Simulation summary

| compound | symmetry | system | functional | calculated band gap [eV] |
|---|---|---|---|---|
| Cu2CdHfSe4 | P1 | - | evGW0@r2SCAN | 0.6 |
| Gd2Rh3Al | R-3m | pressurized to 2.5 GPa | rVV10+U | 0.0 |
| Fe2Ni7 | P-62m | +2.4% biaxial strain in the (10-10) plane | PBEsol | 0.0 |
| CaLaPt2Ni6B2 | P6/mmm | -2% biaxial strain in the (0001) plane | PBEsol | 0.0 |